Q: What does MS0 give for a 2D sheet of PtSSe?
A: The theoretical largest gap near EF is 1.723 eV and the theoretical energy gap between occupied and unoccupied states is 1.723 eV.

Q: What does HSE06 give for a (110) film of V2Mo (about 11 Å thick, with Si for the outermost V)?
A: The density of states N(E) averaged over approximately EF ± 0.2 eV is 0.444 states/eV per atom.

Q: What does r2SCAN give for a neutral Sb-on-Al antisite defect (Sb_Al) (next to 4 As) in Al6As5Sb (space group #21) (24-atom cell, from the pure elements)?
A: The defect formation energy is 2.9 eV.

Task: estimate the PBEsol result for Ag substituting for Al (6-fold site) in theta-Al2O3 (space group C2/m) (1 in 12).
Answer: net magnetic moment of the simulation cell (spin only) 2 μ_B and maximum site-projected spin moment 0.744 μ_B

Q: What does r2SCAN give for the (110) surface of GeSi2 (space group I41/amd) (9.6 Å film, hydrogen-capped)?
A: The VBM depth below vacuum is 5.1 eV.

Q: What does BEEF-vdW give for Co8InGaAl6 (space group #69) (remark: doubtful: it includes the strain energy of another functional's geometry)?
A: The mixing enthalpy with respect to Pmmm Co4GaAl3 and Pmmm Co4InAl3 is 8.356 meV per atom.

Task: estimate the HSE06 result for an Ag-on-Ti substitution (Ag_Ti) in Ti2Pd3 (space group #12) (1 in 12) (remark: doubtful).
Answer: density of states N(E) averaged over approximately EF ± 0.4 eV 0.468 states/eV per atom

Task: estimate the PBEsol+SOC result for CoAg3Cu2(100) (space group #12) (4.1 Å film).
Answer: total magnetic moment per atom 0.3 μ_B/atom

Task: estimate the r2SCAN+rVV10 result for SnSiGe2 (space group #156).
Answer: density of states N(E) averaged over approximately EF ± 0.4 eV 0.080 states/eV per atom

Q: What does PBEsol give for SnGe2C2Si7 (space group #8)?
A: The mixing enthalpy with respect to Cm SnGe4Si7 and Cm SnC4Si7 is 42.59 meV per atom.

Q: What does PBEsol+DMFT give for a slab model of the (11-20) surface of PtPdNi2 (about 8 Å thick)?
A: The theoretical electronic band gap is 0.0 eV.

Task: estimate the LDA result for the (10-10) surface of Li4SrBi2 (space group R-3m) (6.9 Å film).
Answer: CBM depth below vacuum 3.3 eV

Task: estimate the PBEsol result for Ag2GaAl6 (space group C2/m).
Answer: lowest zone-centre optic mode frequency (negative when imaginary) 41.59 1/cm

Task: estimate the MACE-MPA-0 (machine-learned potential) result for a Cd-on-In substitution (Cd_In) in indium orthoniobate (space group #12) (1 in 6).
Answer: substitution energy E_sub 1.6 eV

Task: estimate the r2SCAN+D3(BJ) result for the (100) surface of Cd3SnSe4 (space group I-42m) (15.6 Å film).
Answer: CBM depth below vacuum 5.0 eV

Task: estimate the MS2 result for a neutral Ge interstitial (Ge_i) in SrGeN2 (space group #14) (32-atom cell, from the pure elements) (remark: doubtful: it includes the strain energy of another functional's geometry).
Answer: defect formation energy 4.2 eV

Task: estimate the HSE06 result for a Mg-on-In substitution (Mg_In) in Ag6InAl (space group #148) (1 in 4).
Answer: density of states N(E) averaged over approximately EF ± 0.4 eV 0.248 states/eV per atom

Q: What does PET-MAD-S 1.6 (machine-learned potential) give for In3Ga2P5 (space group Imm2)?
A: The heat of formation is -0.4 eV per atom.

Q: What does LDA give for Sc2NO(110) (space group #15) (9.5 Å film)?
A: The work function Φ is 2.7 eV.

Task: estimate the r2SCAN result for an In-on-Mg substitution (In_Mg) (site 2 of 4) in Ca3Mg7Ag4 (space group #12) (1 in 21).
Answer: substitution energy E_sub -0.5 eV

Q: What does PET-OMat-S (machine-learned potential) give for BaIr(11-20) (space group #194) (7.9 Å film)?
A: The γ_surf is 0.7 J/m2.

Task: estimate the PBEsol result for a Sn-on-P substitution (Sn_P) in SrPS3 (space group #14) (25% Sn) (remark: doubtful).
Answer: net magnetic moment of the simulation cell (spin only) 0.227 μ_B and maximum site-projected spin moment 0.021 μ_B

Q: What does HISS give for Hf6GaP2(10-10) (space group #189) (18.5 Å film)?
A: The work function Φ is 3.7 eV.

Q: What does HISS give for Y2SiSe(001) (space group #141) (8.6 Å film)?
A: The theoretical electronic band gap is 0.0 eV.

Task: estimate the PET-OMat-S (machine-learned potential) result for CoCu2Al (space group #160).
Answer: mean atomic volume 12 Å3/atom

Task: estimate the r2SCAN+rVV10 result for InGaB2As4(010) (space group #1) (9.2 Å film) (remark: doubtful: it includes the strain energy of another functional's geometry).
Answer: γ_surf 0.7 J/m2

Task: estimate the HSE06 result for Ag3Cu4(010) (space group #8) (5.5 Å film) (remark: doubtful: it includes the strain energy of another functional's geometry).
Answer: γ_surf 1.1 J/m2

Q: What does PBEsol give for PtNi2PdGe2Si2 (space group I4mm)?
A: The density of states N(E) averaged over approximately EF ± 0.4 eV is 0.297 states/eV per atom and the mixing enthalpy with respect to Pmm2 PtNi3Ge2Si2 and Pmm2 PtPd3Ge2Si2 is 20.39 meV per atom.

Q: What does r2SCAN give for a Si-on-C substitution (Si_C) in Hf3NbCN2 (space group #107) (1 in 5)?
A: The unit-cell parameter a is 4.564 angstrom, the c lattice constant is 9.118 angstrom, the average nearest-neighbor distance at the 6-coordinate dopant site is 2.403 angstrom and the ΔV/V (per-atom volumes) is 2.598 %.

Task: estimate the r2SCAN result for Hf substituting for Zr (7-fold site) in Zr5Sn4 (space group P63/mcm) (1 in 20).
Answer: unit-cell parameter a 8.810 angstrom, c lattice constant 5.968 angstrom, average nearest-neighbor distance at the 7-coordinate dopant site 3.002 angstrom and ΔV/V (per-atom volumes) -0.160 %

Q: What does PBEsol give for a slab model of the (001) surface of Au4Ag3In2 (about 8 Å thick (on the ordered crystal's own axes), with Ni for the outermost Ag)?
A: The work function Φ is 4.4 eV.

Task: estimate the BEEF-vdW result for Ti2Co(001) (space group #139) (9.5 Å film) (remark: doubtful).
Answer: work function Φ 4.0 eV